Computed values

Cs3NbO8 in I-42m, keeping the Rb3NbO8 lattice
functional: HSE06@PBE
calculated band-gap energy: 5.25 eV

Ti2Si3C5 in R3m, keeping the Nb2Si3C5 lattice
functional: DFT (PBEsol)
avg. NN distance rNN: 1.949 angstrom
mean distance d_avg of the 4 nearest atoms from the Ti site: 2.026 angstrom

BiRuFe2O6 in R3, +5.4% [0001]/[1-100] shear strain
functional: DFT (PBE)
magnetization M: 0.10 Bohr magnetons per atom

wurtzite CdO in P63mc
functional: PBE0
calculated lowest direct bandgap: 1.790 eV
expt.: CdO (rocksalt, Fm-3m): smallest direct gap 2.35 eV (direct optical gap)

Mg3As2 in Pn-3m
functional: HSE03
calculated band-gap energy: 1.26 eV
expt.: Mg3As2 (cubic, Ia-3): band gap 2.6 eV

Hf2TiNbO8 in P1
functional: SevenNet-0 (machine-learned potential)
compression modulus: 154 GPa

FeCo2Si in Fm-3m, -0.5% biaxial strain in the (001) plane
functional: DFT (PBEsol)
calculated band-gap energy: 0.00 eV

wurtzite GaN in P63mc, +2.4% equibiaxial strain in (11-20)
functional: PBE0@PBE
calculated band-gap energy: 3.38 eV
expt.: unstrained GaN (wurtzite, P63mc): band gap 3.44 eV (300 K)

RuCoAl2 in I41/amd
functional: DFT (PBEsol)
atomic volume: 12.3 Å3/atom

Ga3AlN4 in P3m1, +3% equibiaxial strain in (0001)
functional: DFT (PBEsol)
lattice constant a: 3.260 angstrom
length of lattice vector c: 10.13 angstrom
ρ_calc: 5.207 g/cm3
avg. NN distance rNN: 1.948 angstrom
shortest bond length from Ga to its first coordination sphere: 1.964 angstrom
maximum first-shell bond length around gallium: 1.977 angstrom

Co6Pd in C2/m, +1.2% equibiaxial strain in (001)
functional: MEAM (force field)
E_strained − E_unstrained: 3.888 meV per atom
mean in-plane stress (negative in compression): 4.414 GPa

InGa6AlN8 in Pm, +1% equibiaxial strain in (010)
functional: r2SCAN meta-GGA
atomic volume: 11.9 Å3/atom